According to HSE, Cu2ZnSiS2Se2 in Fmm2 (at 8 GPa) has an a-axis lattice constant of 7.330 angstrom, a cell parameter along the b axis of 7.493 angstrom, a unit-cell parameter c of 10.56 angstrom, a volumetric mass density of 5.068 g/cm^3, a mean NN distance of 2.199 angstrom and a distance from zinc to the closest atom in its first coordination shell of 2.320 angstrom.